When the reaction Ir(C2H4)(Cp)* → Ir(Cp)* + C2H4* on Ir(111) is calculated with harmonic transition-state theory on rev-vdW-DF2 (remark: this method missed its lab check on barriers; the barrier may be far too high, as the path may not begin at the reactant's lowest pose), the lg(k_fwd/s⁻¹) at 200 °C is 3.3, the lg(k_fwd/s⁻¹) at 300 °C is 5.2, the lg(k_fwd/s⁻¹) at 400 °C is 6.5 and the 300 °C reverse rate constant per site at unit coverages, log10(k/s⁻¹) is 1.4. When the reaction Al(N(CH3)2)2F* → Al(N(CH3)2)2* + F* on Al/Ir-terminated IrAl(110) is calculated with harmonic transition-state theory on RPBE//rev-vdW-DF2, the lg(k_fwd/s⁻¹) at 200 °C is 4.7, the lg(k_fwd/s⁻¹) at 300 °C is 6.3, the lg(k_fwd/s⁻¹) at 400 °C is 7.4, the 300 °C reverse rate constant per site at unit coverages, log10(k/s⁻¹) is 11.8 and the common logarithm of the reaction probability per molecule striking the surface from the gas at 300 °C is -1.8. We ran harmonic transition-state theory on r2SCAN+rVV10//rev-vdW-DF2 on the reaction OH* → H* + O* on Si-terminated tetragonal MoSi2(112) precovered with 14.5 O per nm² (1.24 nm² cell) (remark: the same calculation in rev-vdW-DF2 missed its lab check on clean surfaces' barriers; the surface itself rearranges; the layer rearranges into a lower form than its reference; the layer has a lower arrangement that the search missed; counts from the reactant's rearranged layer; the top may be too high, as its layer is in a higher form than the reactant's; may include a further rebuilding of the surface) and found that its lg(k_fwd/s⁻¹) at 200 °C is 2.2, its lg(k_fwd/s⁻¹) at 300 °C is 4.0 and its lg(k_fwd/s⁻¹) at 400 °C is 5.2. When the surface reaction SiCl3CH3* → SiCl2CH3* + Cl* on the Si-terminated IrSi(011) surface (axes b < a < c) is calculated with harmonic transition-state theory on rev-vdW-DF2 (remark: this method missed its lab check on barriers; further bonds break past the saddle), the lg(k_fwd/s⁻¹) at 200 °C is 3.8, the lg(k_fwd/s⁻¹) at 300 °C is 5.2, the lg(k_fwd/s⁻¹) at 400 °C is 6.2, the 300 °C reverse rate constant per site at unit coverages, log10(k/s⁻¹) is -8.1 and the common logarithm of the reaction probability per molecule striking the surface from the gas at 300 °C is -7.0.